the gas-phase reaction Zn(iPr)Cl → ZnCl + iPr was studied in PBE0-D3(BJ), where its initial-state Zn-C bond length for the ligand that is lost equals 1.938 Å, its total WMBO to the leaving ligand equals 0.64, its reciprocal of the compliance constant of the bond that breaks equals 215 N/m, its Q$_{Bader}$(L), L = leaving ligand, reactant geometry equals -0.29 e and its electronic dissociation energy to unrelaxed fragments equals 301 kJ mol⁻¹.